Computed values

VReCoPt [P2/m] by r²SCAN => elastic Debye temperature 450.8 K
Ti2NbNi3Cu3Al3 [Imm2] by r²SCAN => density 6.723 g/cm³, mean distance to the nearest neighbour 2.541 Å, lattice constant a 4.190 Å, lattice constant b 12.58 Å, lattice constant c 5.963 Å, mean distance from Ti to its 8 nearest neighbours 2.557 Å
Sc2Au3Ag [P4mm] by PBEsol => elastic constant C33 240.9 GPa, elastic constant C44 60.19 GPa, Poisson's ratio (Hill average) 0.316
Co4CdSi3 [R3] by PET-OMat-S (machine-learned potential) => volume 12 Å³/atom
AcCd2BiO6 [R3], gold substitutional on cadmium (site 2 of 2), on 1 of 6 sublattice sites by r²SCAN => substitution energy 3.3 eV
Sc5Al3N8 [P4mm] by HSE06 => calculated widest gap near the Fermi level 1.285 eV, calculated gap between filled and empty levels 1.285 eV
Y2Ni2Sn, (100)-oriented slab, film thickness ~7 Å, plane indexed on the ordered lattice, Cu replacing the outermost Ni atoms by PBEsol => density of states within about 0.2 eV of the Fermi level 0.617 states/eV per atom
RuCuAl3 [I4mm], neutral aluminum antisite on the ruthenium site, 25-atom supercell, referenced to the pure elements by PET-MAD-S 1.6 (machine-learned potential) => defect formation energy 2.8 eV